Simulation summary

TlCuPu2S4 in Cmcm, orthorhombic
functional: DFT-r2SCAN
electron occupation of the 5f subshell per plutonium atom: 5.3
centroid of the occupied Pu 5f PDOS (E_VBM = 0): -0.85 eV
electron occupation of the 3p subshell per sulfur atom: 4.6
centroid of the occupied S 3p PDOS (E_VBM = 0): -3.39 eV

BaLa2CuS4 in Cmcm, orthorhombic
functional: r²SCAN+rVV10
electron occupation of the 5p subshell per barium atom: 6.0
normalized first moment of the occupied Ba 5p projected density of states about EF: -14.90 eV
electron occupation of the 5d subshell per lanthanum atom: 2.0
electron occupation of the 4f subshell per lanthanum atom: 0.2
normalized first moment of the occupied La 4f projected density of states about EF: -3.56 eV
electron occupation of the 3d subshell per copper atom: 9.7

BaPt2In2 in C2/c, monoclinic
functional: DFT-r2SCAN
electron occupation of the 5p subshell per barium atom: 6.0
normalized first moment of the occupied Ba 5p projected density of states about EF: -13.77 eV
electron occupation of the 5d subshell per platinum atom: 9.2
normalized first moment of the occupied Pt 5d projected density of states about EF: -3.14 eV
electron occupation of the 5s subshell per indium atom: 1.3
normalized first moment of the occupied In 5s projected density of states about EF: -5.79 eV

AuInS2 in Pccm, orthorhombic
functional: r²SCAN+rVV10
electron occupation of the 5d subshell per gold atom: 9.6
centroid of the occupied Au 5d PDOS (E_VBM = 0): -2.95 eV
electron occupation of the 5s subshell per indium atom: 1.0
centroid of the occupied In 5s PDOS (E_VBM = 0): -6.33 eV
electron occupation of the 5p subshell per indium atom: 1.5
electron occupation of the 3p subshell per sulfur atom: 4.6

RuRh2IrGa4 in R-3m, rhombohedral
functional: DFT-r2SCAN
electron occupation of the 4s subshell per gallium atom: 1.0
normalized first moment of the occupied Ga 4s projected density of states about EF: -8.15 eV
electron occupation of the 4p subshell per gallium atom: 2.1
normalized first moment of the occupied Ga 4p projected density of states about EF: -4.81 eV

C3H3BrN2 in P21/c
functional: r²SCAN+rVV10
electron occupation of the 4p subshell per bromine atom: 5.0
centroid of the occupied Br 4p PDOS (E_VBM = 0): -2.79 eV

MgZn4(Se2O4)(Se2O5)2(SeO3)2 in P1, triclinic
functional: DFT-r2SCAN
electron occupation of the 3d subshell per zinc atom: 9.9
centroid of the occupied Zn 3d PDOS (E_VBM = 0): -5.78 eV
electron occupation of the 4p subshell per selenium atom: 2.2
centroid of the occupied Se 4p PDOS (E_VBM = 0): -5.73 eV
electron occupation of the 2p subshell per oxygen atom: 4.8
centroid of the occupied O 2p PDOS (E_VBM = 0): -4.11 eV

In2AlF5 in P4/mmm, tetragonal
functional: DFT-r2SCAN
electron occupation of the 2p subshell per fluorine atom: 5.7
centroid of the occupied F 2p PDOS (E_VBM = 0): -4.20 eV

Ti5Rh6Ga in Immm, orthorhombic
functional: DFT-r2SCAN
electron occupation of the 4p subshell per gallium atom: 2.4
normalized first moment of the occupied Ga 4p projected density of states about EF: -3.84 eV

Pd2Se3 in R-3c, rhombohedral
functional: DFT-r2SCAN
electron occupation of the 4d subshell per palladium atom: 8.8
normalized first moment of the occupied Pd 4d projected density of states about EF: -3.61 eV
electron occupation of the 4p subshell per selenium atom: 4.3
normalized first moment of the occupied Se 4p projected density of states about EF: -3.57 eV

Mn3Co4Al in I4/mmm, tetragonal
functional: DFT-r2SCAN
electron occupation of the 3d subshell per manganese atom: 5.8
normalized first moment of the occupied Mn 3d projected density of states about EF: -2.15 eV
electron occupation of the 3d subshell per cobalt atom: 7.9
normalized first moment of the occupied Co 3d projected density of states about EF: -1.78 eV
electron occupation of the 3p subshell per aluminum atom: 2.7
normalized first moment of the occupied Al 3p projected density of states about EF: -3.50 eV

Nd2Ni5B4 in C2/m, monoclinic
functional: DFT-r2SCAN
electron occupation of the 5d subshell per neodymium atom: 2.2
normalized first moment of the occupied Nd 5d projected density of states about EF: -2.86 eV
electron occupation of the 3d subshell per nickel atom: 8.8
normalized first moment of the occupied Ni 3d projected density of states about EF: -2.26 eV
electron occupation of the 2p subshell per boron atom: 2.7
normalized first moment of the occupied B 2p projected density of states about EF: -4.38 eV

La3FeInS7 in P63
functional: DFT-r2SCAN
electron occupation of the 5d subshell per lanthanum atom: 1.7
electron occupation of the 4f subshell per lanthanum atom: 0.2
centroid of the occupied La 4f PDOS (E_VBM = 0): -2.26 eV
electron occupation of the 3d subshell per iron atom: 6.3
centroid of the occupied Fe 3d PDOS (E_VBM = 0): -3.23 eV
electron occupation of the 5s subshell per indium atom: 0.9

YMgSi3 in Cmcm, orthorhombic
functional: DFT-r2SCAN
electron occupation of the 4d subshell per yttrium atom: 2.3
normalized first moment of the occupied Y 4d projected density of states about EF: -2.96 eV
electron occupation of the 3p subshell per silicon atom: 3.1
normalized first moment of the occupied Si 3p projected density of states about EF: -4.18 eV

A15 Mo3Ga
functional: DFT-r2SCAN
electron occupation of the 4d subshell per molybdenum atom: 5.2
normalized first moment of the occupied Mo 4d projected density of states about EF: -2.74 eV
electron occupation of the 4s subshell per gallium atom: 1.0
normalized first moment of the occupied Ga 4s projected density of states about EF: -7.75 eV
electron occupation of the 4p subshell per gallium atom: 2.3
normalized first moment of the occupied Ga 4p projected density of states about EF: -3.48 eV

Sc2MgIr4Al in P4/mmm, tetragonal
functional: DFT-r2SCAN
electron occupation of the 3d subshell per scandium atom: 1.9
normalized first moment of the occupied Sc 3d projected density of states about EF: -2.74 eV
electron occupation of the 5d subshell per iridium atom: 8.2
normalized first moment of the occupied Ir 5d projected density of states about EF: -2.57 eV
electron occupation of the 3p subshell per aluminum atom: 2.3
normalized first moment of the occupied Al 3p projected density of states about EF: -3.81 eV